1. zircon (ZrSiO4), Si-site P paired with a vacant O site: HSE06 (remark: some electrons of P_Si(-3) may be the host's own) binding energy (isolated defects minus complex) for Fermi level at the host's own trapped electron's level 1.45 eV
2. m-HfO2, Hf-site In paired with Li at an interstitial site: r²SCAN binding energy (isolated defects minus complex) for (In_Hf-Li_i)^{0} formed from In_Hf^{-1} + Li_i^{+1} 0.51 eV
3. β-Ga2O3, O-site C paired with Ga-site Si: HSE06 (remark: C_O–Si_Ga(+5) may not be converged) binding energy (isolated defects minus complex) for EF = Ev + Eg/2 -0.89 eV
4. cubic Y2O3 in Ia-3, Zr on Y's site next to interstitial H: HSE06 binding energy (isolated defects minus complex) for (Zr_Y-H_i)^{+2} formed from Zr_Y^{+1} + H_i^{+1} -0.26 eV, binding energy (isolated defects minus complex) for (Zr_Y-H_i)^{0} formed from Zr_Y^{+1} + H_i^{-1} 0.29 eV, binding energy (isolated defects minus complex) for (Zr_Y-H_i)^{-1} formed from Zr_Y^{0} + H_i^{-1} 0.14 eV, binding energy (isolated defects minus complex) for (Zr_Y-H_i)^{-2} formed from Zr_Y^{-1} + H_i^{-1} -0.05 eV
5. monoclinic ZrO2 in P21/c, Zr-site Y paired with Zr-site Y: HSE06 binding energy (isolated defects minus complex) for EF = Ev + Eg/2 -0.15 eV, binding energy (isolated defects minus complex) for n-type limit, EF = Ec -0.15 eV, binding energy (isolated defects minus complex) for neutral defects 1.16 eV
6. c-Si, Li at an interstitial site paired with O at an interstitial site: HSE06 binding energy (isolated defects minus complex) for p-type limit, EF = Ev 0.40 eV, binding energy (isolated defects minus complex) for EF = Ev + Eg/2 0.40 eV, binding energy (isolated defects minus complex) for n-type limit, EF = Ec 0.40 eV, binding energy (isolated defects minus complex) for neutral defects 0.40 eV
7. wurtzite GaN, Ga-site B paired with Ga-site Ca: HSE06 binding energy (isolated defects minus complex) for (B_Ga-Ca_Ga)^{+1} formed from B_Ga^{+1} + Ca_Ga^{0} 0.93 eV, binding energy (isolated defects minus complex) for (B_Ga-Ca_Ga)^{0} formed from B_Ga^{0} + Ca_Ga^{0} 0.93 eV, binding energy (isolated defects minus complex) for (B_Ga-Ca_Ga)^{-1} formed from B_Ga^{0} + Ca_Ga^{-1} 0.38 eV
8. 3C-SiC in F-43m, antisite C on the Si sublattice paired with a vacant Si site: HSE06 (remark: C_Si–v_Si(+1) can rearrange into a lower defect; C_Si–v_Si can rearrange into a lower defect; v_Si(+1) can rearrange into a lower defect; v_Si can rearrange into a lower defect) binding energy (isolated defects minus complex) for (C_Si-Vac_Si)^{+1} formed from C_Si^{0} + Vac_Si^{+1} 0.83 eV